Simulation summary

unpassivated MgO(100) surface, ligand transfer O* + NbF5 → O-NbF4* + F*, which hands F to a top Mg atom (originally bonded to 5 O), 1.41 nm² cell / r²SCAN+rVV10 (remark: the saddle may be that of another motion) / F-Mg distance at the transition state (a bond that the reaction forms) 1.86 Å / Nb-O distance at the transition state (a bond that the reaction forms) 1.95 Å / Nb-F distance at the transition state (a bond that the reaction breaks) 4.08 Å / lower bound on the transition state's imaginary frequency 113 cm-1